Calculated properties

B3LYP-D4/C-PCM predicts that the first intermediate in the aqueous oxidation of the Si-Sn bond of SiH2(OH)-SnH3 (a cluster model of SiGeSn) by HO2⁻ (3 further explicit waters, etchant at 1 mol/L, multistep oxidation; at this point: adduct) has a Si-Sn distance (bond to the leaving group) of 2.633 Å.

B3LYP-D4/C-PCM gives the 1st TS of Si-Sn scission in SiGeSn wet etching (etchant HF, water solvent, cluster model SiH₂(OH)-SnH₃) (3 further explicit waters, etchant at 1 mol/L, associative path; at this point: Si-F forms and 2 H transfers) a Si-Sn distance (bond to the leaving group) of 2.601 Å, a magnitude of the imaginary frequency of 527 cm-1, a Si-F distance (forming bond) of 1.932 Å and an angle between the forming bond and the bond to the leaving group of 85 degrees.